| Crystal | Space group | Theory | Refractive indices for light polarised (along a) | Refractive indices for light polarised (along b) | Refractive indices for light polarised (along c) |
|---|---|---|---|---|---|
| Sr2MgBiSb | Cmc21 | r²SCAN | 3.075 | 3.017 | 3.002 |